amorphous Ga-Zn oxide (Ga:Zn = 2:1), Zn atom (bonded to 4 O; 3.82 Å from the defect) at interstitial H (charge +1; as a hydroxyl; nearest metals Zn at 2.3 Å, Ga at 2.4 Å, Zn at 2.5 Å, Ga at 2.7 Å and Ga at 3.2 Å) by r²SCAN (remark: not checked against measurements; a learned potential made the glass; includes a lasting rearrangement of the glass; without the cell's charged background, about 0.2 eV higher per unit of positive charge; with the core hole its sign may differ) -> Zn 1s XPS binding energy shift (initial-state approximation) referenced to the mean of all Zn sites in the defect-free film 0.50 eV, initial-state Zn 1s core-level binding energy shift relative to the same atom in the defect-free structure 0.11 eV
amorphous In-Zn oxide (In:Zn = 1:3), Zn atom (bonded to 4 O; 3.41 Å from the defect) at an O vacancy holding two H (charge 0; as two H on metals; the missing O was bonded to 1 In and 3 Zn; nearest metals In at 2.0 Å, Zn at 2.1 Å, Zn at 2.1 Å, Zn at 2.3 Å and In at 3.3 Å) by r²SCAN (remark: not checked against measurements; a learned potential made the glass; with the core hole its sign may differ) -> Zn 1s XPS binding energy shift (initial-state approximation) referenced to the mean of all Zn sites in the defect-free film 0.17 eV, initial-state Zn 1s core-level binding energy shift relative to the same atom in the defect-free structure 0.03 eV
amorphous In-Zn oxide (In:Zn = 1:2), Zn atom (bonded to 4 O; 3.27 Å from the defect) at interstitial H (charge -1; as a hydroxyl; nearest metals Zn at 2.2 Å, Zn at 2.2 Å, Zn at 2.6 Å, In at 2.7 Å and In at 2.9 Å) by r²SCAN (remark: not checked against measurements; a learned potential made the glass; it may ionize in a larger cell; metals trap two of the electrons, and in HSE06 such forms are almost never as stable as charge +1; without the cell's charged background, about 0.2 eV higher per unit of positive charge; with the core hole its sign may differ) -> Zn 1s XPS binding energy shift (initial-state approximation) referenced to the mean of all Zn sites in the defect-free film -0.03 eV, initial-state Zn 1s core-level binding energy shift relative to the same atom in the defect-free structure -0.04 eV
amorphous InZnO_x (In/Zn = 1/5), Zn atom (bonded to 4 O; 2.58 Å from the defect) at interstitial H (charge +1; as a hydroxyl; nearest metals Zn at 2.3 Å, Zn at 2.4 Å, Zn at 2.6 Å, Zn at 2.7 Å and Zn at 2.8 Å) by r²SCAN (remark: not checked against measurements; a learned potential made the glass; includes a lasting rearrangement of the glass; without the cell's charged background, about 0.2 eV higher per unit of positive charge; with the core hole its sign may differ) -> Zn 1s XPS binding energy shift (initial-state approximation) referenced to the mean of all Zn sites in the defect-free film 0.09 eV, initial-state Zn 1s core-level binding energy shift relative to the same atom in the defect-free structure 0.01 eV
amorphous GaZnO_x (Ga/Zn = 1/1), Zn atom (bonded to 4 O; 2.98 Å from the defect) at interstitial H (charge -1; as a hydroxyl; nearest metals Zn at 2.4 Å, Zn at 2.5 Å, Ga at 2.6 Å, Zn at 2.7 Å and Ga at 2.9 Å) by r²SCAN (remark: not checked against measurements; a learned potential made the glass; metals trap two of the electrons; without the cell's charged background, about 0.2 eV higher per unit of positive charge; with the core hole its sign may differ) -> Zn 1s XPS binding energy shift (initial-state approximation) referenced to the mean of all Zn sites in the defect-free film 0.07 eV, initial-state Zn 1s core-level binding energy shift relative to the same atom in the defect-free structure -0.01 eV
amorphous Ga-Zn oxide (Ga:Zn = 1:5), Zn atom (bonded to 4 O; 2.49 Å from the defect) at interstitial H (charge +1; as a hydroxyl; nearest metals Zn at 2.4 Å, Zn at 2.5 Å, Zn at 2.5 Å, Zn at 2.6 Å and Zn at 2.6 Å) by r²SCAN (remark: not checked against measurements; a learned potential made the glass; without the cell's charged background, about 0.2 eV higher per unit of positive charge; with the core hole its sign may differ) -> Zn 1s XPS binding energy shift (initial-state approximation) referenced to the mean of all Zn sites in the defect-free film -0.13 eV, initial-state Zn 1s core-level binding energy shift relative to the same atom in the defect-free structure 0.49 eV